Computed values

At the isotropic Eliashberg theory in PBEsol level, the strontium gold silicide SrAu2Si2 [I4/mmm, No. 139] shows an isotropic Eliashberg T_c of 0.3 K.

At the isotropic Eliashberg theory in r2SCAN level, ErTa4C5 [R-3m] shows an isotropic Eliashberg T_c of 9.5 K.